HCl at the mono-H-terminated Si(111) surface, one H per topmost Si, adsorbed without dissociation, 0.87/nm²
functional: RPA+rSE@PBEsol//r2SCAN+rVV10
remark: not checked against measurements
adsorbate binding energy E_b (more negative = stronger binding): -0.11 eV

AlMe3 adsorbed on AlN(10-10), with one OH on each top Al and one H on each top N, adsorbed without dissociation, 1.08/nm²
functional: RPBE-D3//r2SCAN+rVV10
remark: not checked against measurements; counts from the monomer, though the vapour can be largely dimers; the surface is metastable, as it has a lower form
adsorbate binding energy E_b (more negative = stronger binding): -1.15 eV

HCN on CH/Ru(0001) at a precoverage of 9.8 CH/nm², A = 1.02 nm²
functional: r2SCAN+rVV10//rev-vdW-DF2
remark: the same calculation in rev-vdW-DF2 missed its lab check on clean surfaces
adsorption energy ΔE_ads (exothermic negative): -1.57 eV
shift in adsorption energy vs. the clean surface (positive if weaker): 0.73 eV

AlI3 adsorbed on Al-terminated θ-CuAl2(001) precovered with 3.8 (Cp) per nm², A = 1.83 nm²
functional: optB88-vdW//rev-vdW-DF2
remark: the same calculation in rev-vdW-DF2 missed its lab check on clean surfaces; the surface itself rearranges; the search may have missed a lower arrangement of the layer
adsorption energy ΔE_ads (exothermic negative): -1.56 eV

HexSH adsorbed on amorphous Si3N4 with 4.3 NH2 and 4.3 NH per nm², adsorbed without dissociation, 0.86/nm²
functional: rev-vdW-DF2//r2SCAN+rVV10
remark: not checked against measurements; one small patch, and a learned potential made the glass; the surface is metastable, as it has a lower form
adsorbate binding energy E_b (more negative = stronger binding): -0.81 eV

AlEt3 adsorbed on α-cristobalite SiO2(101) with 4.9 Si-CH3 per nm², adsorbed without dissociation, 0.61/nm²
functional: HSE06-D3//r2SCAN+rVV10
remark: not checked against measurements; counts from the monomer, though the vapour can be largely dimers
adsorbate binding energy E_b (more negative = stronger binding): -0.68 eV

SF6/α-Al2O3(0001) (clean surface), adsorbed without dissociation, 0.73/nm²
functional: ωB97M-V//r2SCAN+rVV10
remark: not checked against measurements
adsorbate binding energy E_b (more negative = stronger binding): -0.44 eV

N2H4 on an unpassivated Ge(100) wafer surface, p(2×2) with buckled dimers, adsorbed without dissociation, 0.78/nm²
functional: RPBE-D3//r2SCAN+rVV10
remark: the same calculation in r2SCAN+rVV10 missed its lab check
adsorbate binding energy E_b (more negative = stronger binding): -1.07 eV

SiI3CH2CHCH2* on the Si-terminated RhSi(011) surface (MnP structure type, axes b < a < c)
functional: RPBE//rev-vdW-DF2
remark: the same calculation in rev-vdW-DF2 missed its lab check
adsorption energy ΔE_ads (exothermic negative): -0.01 eV
E_f (vs. CH4(g), SiH4(g), HI(g), H2(g)): 1.47 eV

H2O on an otherwise clean Ti(0001) surface, adsorbed without dissociation, 0.84/nm²
functional: rev-vdW-DF2
remark: the same calculation in r2SCAN+rVV10 missed its lab check; the program warned about an electronic state; at best metastable, as a reacted form is lower in r2SCAN+rVV10
adsorbate binding energy E_b (more negative = stronger binding): -0.92 eV

HfCp2Me2 adsorbed on diamond(100)-(2×1), with one H on each dimer atom, adsorbed without dissociation, 0.99/nm²
functional: r2SCAN+rVV10
remark: not checked against measurements
adsorbate binding energy E_b (more negative = stronger binding): -0.62 eV

Al/Ni-terminated NiAl(110) with adsorbed CH2CHNH2
functional: rev-vdW-DF2
remark: this method missed its lab check
adsorption energy ΔE_ads (exothermic negative): -0.86 eV
ΔE_form with CH4, NH3 and H2 gases as the energy reference: 1.93 eV

cyclo[CH2CH2CH2CHCH] adsorbed on the Ni-terminated (100) surface of δ-Ni2Si (lattice axes b < a < c)
functional: r2SCAN+rVV10//rev-vdW-DF2
remark: the same calculation in rev-vdW-DF2 missed its lab check
adsorption energy ΔE_ads (exothermic negative): -1.78 eV
formation energy (reference species: CH4(g), H2(g)): 3.65 eV

Cl2 on the bare (110) surface of rutile TiO2, adsorbed without dissociation, 0.87/nm²
functional: ωB97M-V//r2SCAN+rVV10
remark: not checked against measurements; depends on the slab's thickness
adsorbate binding energy E_b (more negative = stronger binding): -0.59 eV

dicobalt hexacarbonyl tert-butylacetylene adsorbed on chlorinated monoclinic HfO2(-111), with 2.3 terminal Cl and 6.9 bridging Cl per nm², coverage 0.76 per nm², intact
functional: RPBE-D3//r2SCAN+rVV10
remark: not checked against measurements
adsorbate binding energy E_b (more negative = stronger binding): -0.74 eV

C2H2 adsorbed on Ir(211)
functional: r2SCAN+rVV10//rev-vdW-DF2
remark: the same calculation in rev-vdW-DF2 missed its lab check
adsorption energy ΔE_ads (exothermic negative): -3.82 eV
formation energy (reference species: CH4(g), H2(g)): 1.09 eV

WO2Cl2 adsorbate on the silicon-terminated (112) face of tetragonal-phase WSi2
functional: r2SCAN+rVV10//rev-vdW-DF2
remark: the same calculation in rev-vdW-DF2 missed its lab check
adsorption energy ΔE_ads (exothermic negative): -3.32 eV
formation energy relative to W(s), HCl(g), H2O(g) and H2(g): -3.88 eV

NH3 adsorbed on bare β-Ga2O3(010), coverage 0.73 per nm², intact
functional: rev-vdW-DF2//r2SCAN+rVV10
remark: the surface is metastable, as it has a lower form
adsorbate binding energy E_b (more negative = stronger binding): -1.82 eV

Zn(C2H5)2 on Mo(110) with 8.0 preadsorbed Cl atoms per nm², A = 1.12 nm²
functional: optB88-vdW//rev-vdW-DF2
remark: the same calculation in rev-vdW-DF2 missed its lab check on clean surfaces; the layer rearranges into a higher form than its reference, and a lower one may exist
adsorption energy ΔE_ads (exothermic negative): -0.52 eV

AlH3/Rh(111)
functional: optB88-vdW//rev-vdW-DF2
remark: the same calculation in rev-vdW-DF2 missed its lab check
adsorption energy ΔE_ads (exothermic negative): -3.59 eV
ΔE_f vs. Al(s) and H2(g): -2.38 eV

atomic Cl adsorbed on Al/Sc-terminated Al3Sc(111)
functional: optB88-vdW//rev-vdW-DF2
remark: the same calculation in rev-vdW-DF2 missed its lab check
adsorption energy ΔE_ads (exothermic negative): -4.02 eV
formation energy (reference species: HCl(g), H2(g)): -1.81 eV

freestanding monolayer h-BN with adsorbed N2O, adsorbed without dissociation, 0.74/nm²
functional: r2SCAN+rVV10
remark: not checked against measurements
adsorbate binding energy E_b (more negative = stronger binding): -0.18 eV

adsorbed cyclic CH(SiI3)CHCHCHCH on the CoSi(100) surface exposing both Co and Si
functional: r2SCAN+rVV10//rev-vdW-DF2
remark: the same calculation in rev-vdW-DF2 missed its lab check; the slab's lower magnetic state isn't used
adsorption energy ΔE_ads (exothermic negative): -2.54 eV
E_f (vs. HI(g), SiH4(g), CH4(g), H2(g)): 1.95 eV

CF2/Cu2O(111), clean surface, adsorbed without dissociation, 0.81/nm²
functional: HSE06-D3//r2SCAN+rVV10
remark: not checked against measurements; at best metastable, as a reacted form is lower in r2SCAN+rVV10
adsorbate binding energy E_b (more negative = stronger binding): -1.58 eV